Computed values

ωB97X-D3(BJ) gives the addition channel of the gas-phase MoO2I2 + Si2H6 reaction leading to Mo(SiH3O)2I2 a first reactant's Hirshfeld charge on molybdenum of 0.75 e, a bond length r(Si–Si) for the reacting bond of reactant 2 of 2.33 Å, a Mayer bond order for the Si-Si bond of the second reactant that undergoes reaction of 0.95 and a Hirshfeld charge of the reacting Si atom in the second reactant of 0.2 e.
r2SCAN+rVV10//rev-vdW-DF2 predicts that W(C6H6) adsorbed on the W (110) facet (remark: the same calculation in rev-vdW-DF2 missed its lab check) has a formation energy, ΔE_form, using solid W, CH4 gas and H2 gas as references of 6.30 eV.
PBE0-D3(BJ)//ωB97X-D3(BJ) predicts that the gas-phase dissociative electron attachment e⁻ + SiF3(OiPr) → SiF2(OiPr)⁻ + F (remark: not checked against measurements) has a thermochemical threshold at 0 K of 4.85 eV.
r2SCAN meta-GGA predicts that an H atom (neighbours Zn at 1.68 Å (which has 2 O), Ga at 1.73 Å (3 O); nearest O at 2.58 and 2.59 Å) at an O vacancy holding two H (charge +1; as two H on metals; the missing O was bonded to 1 Ga and 2 Zn; nearest metals Zn at 1.8 Å, Ga at 2.2 Å, Zn at 2.5 Å, Zn at 3.3 Å and Ga at 3.7 Å) in amorphous InGaZnO4 of low density (5.53 g/cm³) (remark: a learned potential made the glass; the structure isn't a minimum in HSE06; this form is never the stable one in HSE06) has a s-orbital spin population in the atom's PAW sphere of 0.066 electrons.
r2SCAN+rVV10 predicts that an antipolar Pbca HfO2 (100) slab in vacuum (6 cation layers) (Miller indices referred to a 10.0 × 5.2 × 5.0 Å cell, under -3% biaxial strain, clean surfaces) (remark: not checked against measurements; it may have no barrier to the lower form; only metastable) has an average nearest-neighbour bond length in cation plane 1 counted inwards from the surface (mean of upper and lower faces) of 2.049 Å, an average nearest-neighbour bond length in cation plane 2 counted inwards from the surface (mean of upper and lower faces) of 2.085 Å and an average nearest-neighbour bond length in cation plane 3 counted inwards from the surface (mean of upper and lower faces) of 2.113 Å.
DFT (PBEsol) predicts that LaMgGa [No. 189] (r2SCAN-relaxed structure) has a Fermi velocity averaged over the Fermi surface of 2.85 ×10⁵ m/s.
ωB97M-V/SMD//B3LYP-D4 with no outer waters gives the uncharged aqueous species [Ni(SO3)(H2O)5] (octahedral, triplet, ligand bound by 1 O; ligand, in any protonation state: sulfite) a Ni partial atomic charge (IAO) of 1.37 e, a partial charge of the coordinated SO3 group in the intrinsic atomic orbital basis of -1.56 e, an average intrinsic atomic orbital (IAO) charge per coordinated water molecule of 0.04 e, a net atomic charge of the most positive H from IAO population analysis of 0.432 e and a Ni spin population of 1.77.
r2SCAN meta-GGA gives TiN (titanium nitride) [No. 225] (isotropic in-plane tensile strain, (100) orientation, out-of-plane lattice spacing optimized) (remark: past the first instability in r2SCAN) a volume strain ε_V at 6% in-plane biaxial strain of 9.7 %, a volume strain ε_V at 8% in-plane biaxial strain of 13.0 %, a volume strain ε_V at 10% in-plane biaxial strain of 16.5 %, a volume strain ε_V at 12% in-plane biaxial strain of 20.1 %, a volume strain ε_V at 14% in-plane biaxial strain of 23.7 % and a volume strain ε_V at 16% in-plane biaxial strain of 27.4 %.
HISS + transition-state theory with a kT/h prefactor gives a regular O atom near the interface of amorphous SiO2 on β-Ga2O3(-201) (1.2 Å into the β-Ga2O3 from interface 2, total charge +1, reaction: O-H → H on another O, sought towards the channel's middle) (remark: one path at one site in one model; not checked against measurements) a lg(k_f/s⁻¹), ZPE-corrected, at 125 °C of 2.8, a lg(k_f/s⁻¹), ZPE-corrected, at 400 °C of 7.2, a zero-point-corrected log10 of the reverse reaction rate in s⁻¹ at 125 °C of -1.0 and a zero-point-corrected log10 of the reverse reaction rate in s⁻¹ at 400 °C of 4.9.
r2SCAN+rVV10 on rescaled PBEsol geometries gives a (7 7 5) slab of Al (aluminum) [No. 225] (non-reconstructed, misoriented from the (111) plane) (remark: not checked against measurements) a work function φ of 4.15 eV. Experiment gives Al (Fm-3m) a work function of 4.2 eV (approximate).
RPBE//rev-vdW-DF2 gives the reaction Ru(dmbd)(CO)3* + O* → Ru(CO)3* + CH3C(CH2)C(CH2)(CH3)O* on Ru(0001) precovered with 5.0 O per nm² (1.59 nm² cell, dmbd: 2,3-dimethylbutadiene) (remark: only an estimate, as no saddle converged) an E_a relative to separately adsorbed reactants of 3.35 eV.
r2SCAN with HSE06 band edges gives Ta replacing Al (Ta_Al) in zinc-blende aluminum arsenide [No. 216] (remark: such peaks were too low in GaN) an emission peak energy for radiative hole capture in charge state 0 of 0.91 eV.
r2SCAN meta-GGA gives an O atom (bonded to 1 In and 3 Zn at 1.94 to 2.22 Å) in amorphous indium gallium zinc oxide with an atomic ratio of In:Ga:Zn = 1:1:4 (non-defective cell, melt-quench realization 1) (remark: such values missed their lab check; a learned potential made the glass) a ¹⁷O quadrupolar coupling constant C_Q of 1.91 MHz and a η (EFG) of 0.68.
B2GP-PLYP-D3(BJ)//ωB97X-D3(BJ) gives the gas-phase dissociative ionization e⁻ + Mo(iPrCp)2H → Mo(iPrCp)H + iPrCp⁺ (rearranged) + 2 e⁻ (remark: not checked against measurements; a ground state's spin is unsure) a thermochemical threshold at 0 K of 12.30 eV.
optB88-vdW//rev-vdW-DF2 gives the reaction Ta(CH3)2NCl2* + H* → Ta(CH3)NCl2* + CH4* on N-terminated ε-TaN(10-11) (remark: the same calculation in rev-vdW-DF2 missed its lab check; a lower path, on which other bonds change too, may exist; a much lower path may exist) an E_a relative to separately adsorbed reactants of 1.88 eV.
ωB97X-D3(BJ) gives gaseous Y(NH2)3 (name: triamidoyttrium) a vibrational zero-point energy of 1.965 eV.